O6 Ra1 Sr1 Ti2 in #107 was studied in r2SCAN+rVV10, where its ρ_calc equals 6.61 g/cm3, its energy above the convex hull of competing phases equals 27 meV/atom and its cohesive energy of the solid equals 6.48 eV atom⁻¹.

Ir1 O4 Ta1 in #109 was studied in DFT (r2SCAN), where its E_f equals -2.1 eV atom⁻¹.

Within DFT (r2SCAN), the ordered MgSe0.8S0.2 (105) surface in #71 is found to have a surface energy σ of 0.4 J m-2.

Within r2SCAN+U+rVV10, Ca3 Mo2 O7 in #9 is found to have a largest local moment of 1.04 Bohr magnetons, a magnetisation μ0M of 0.00 T and an energy of the lowest non-ferromagnetic order relative to the ferromagnetic state of -41 meV per magnetic atom.